| Formula | Space group | System | Theory | Result |
|---|---|---|---|---|
| TaVSbTe6 | P-1 | - | r²SCAN+rVV10 | ρ_calc 7.11 g/cm³; E_hull (compound itself excluded from the hull) 49 meV/atom; cohesive energy Ec 3.77 eV/atom; Fermi-level density of states 0.26 per eV per atom |
| BaMg2P2 | Pnma | - | HSEsol | magnetization M 0.00 μ_B/atom |
| NiBSb2 | Cmmm | - | r²SCAN+rVV10 | ρ_calc 7.06 g/cm³; E_hull (compound itself excluded from the hull) 226 meV/atom; cohesive energy Ec 4.13 eV/atom; Fermi-level density of states 0.37 per eV per atom |
| Ta3Al3Bi4 | P21/c | - | r²SCAN+rVV10 | formation enthalpy -0.10 eV/atom |
| SrGa4Bi2Sb2 | P-3m1 | - | r²SCAN+rVV10 | compression modulus 46 GPa |
| B26C | P-42m | - | SCAN | volume per atom 7.1 Å^3/atom |
| BaCdInBi2 | R-3m | (10-14) face | r2SCAN meta-GGA | vacuum work function 3.47 eV |
| FeNi4 | I4/m | (121) face | r2SCAN meta-GGA | surface formation energy 2.15 J/m2 |
| CoInSn2 | P21/m | - | r2SCAN meta-GGA | calculated Eg 0.00 eV |
| CsCl-type ruthenium monosilicide | Pm-3m | (210) face | r2SCAN meta-GGA | surface formation energy 2.00 J/m2 |
| Mg2CoSe3 | Cm | - | r²SCAN+rVV10 | volume per atom 20.5 Å^3/atom |
| Sc2HfO5 | C2/c | no spin | r2SCAN meta-GGA | volume per atom 11.9 Å^3/atom |